the ordered Mg0.5Zn0.5O(11-20) surface (P3m1, #156) (4.9 Å film) was studied in PBE+D3, where its ionization potential equals 5.33 eV. Within DFT-LDA, the PdSe(11-20) surface (P63/mmc, #194) (5.7 Å film) is found to have a work function of 5.18 eV. Within DFT (PBE), a substitutional ruthenium impurity at the cobalt site in AlCo (R-3m, #166) (1 in 16) (remark: doubtful) is found to have a net spin moment of the cell of 8.551 μB. A (100) film of MgGeO3 (about 11 Å thick (on the ordered crystal's own axes), with Se for the outermost O) was studied in DFT (PBE), where its computed band gap equals 0.00 eV. Within BLYP, the IrLaSi3(100) surface (I4mm, #107) (8.5 Å film) (remark: doubtful: it includes the strain energy of another functional's geometry) is found to have a surface energy of 0.69 J/m². A substitutional carbon impurity at the germanium site in ordered Ge0.125Si0.875 (R3, #146) (1 in 4) was studied in DFT-LDA, where its density of states within about 0.4 eV of the Fermi level equals 0.150 states/eV per atom. Within PET-OMat-S (machine-learned potential), RuSi2 (Fm-3m, #225) is found to have a volume of 15.3 Å³ per atom. A neutral Cl-on-Br antisite in Ag2Na2Cl3Br (Pmm2) (under +2.4% of biaxial strain in the (001) plane (on the ordered crystal's own axes), 32-atom cell, from the pure elements) was studied in DFT (PBE), where its formation energy equals -0.29 eV. Within DFT (PBE), a substitutional bromine impurity at the sulfur site in AuLiS (Fddd, #70) (1 in 8) is found to have a computed gap between filled and empty levels of 0.000 eV. the Ni2Ta(110) surface (I4/mmm, #139) (9.0 Å film) was studied in DFT (PBE), where its work function equals 4.67 eV. Within revPBE, Ni4W (I4/m, #87) is found to have a density of states within about 0.2 eV of the Fermi level of 0.906 states/eV per atom. A neutral missing nitrogen atom (site 2 of 8) in ordered Ge0.5Si2.5N4 (Pm, #6) (28-atom cell, from the pure elements) was studied in r2SCAN meta-GGA, where its formation energy equals 4.74 eV. The (100) surface of InGaAl2N4 (I-4) (6.8 Å film) was studied in DFT-LDA, where its electron affinity equals 4.86 eV. A freestanding sheet of ordered InTe0.5S0.5 was studied in r2SCAN+D3(BJ), where its ionization potential equals 5.98 eV. A freestanding sheet of TiZrSe2Te2 was studied in DFT-LDA (remark: doubtful), where its work function equals 5.16 eV. Within DFT (PBEsol), wurtzite BP (P63mc) is found to have a lattice constant a of 3.180 Å and a lattice constant c of 5.275 Å.